GaVO4 (gallium vanadium oxide) (space group Pnc2, #30) by PBEsol => theoretical largest E_g near the Fermi energy 2.018 eV, theoretical energy gap between occupied and unoccupied states 2.018 eV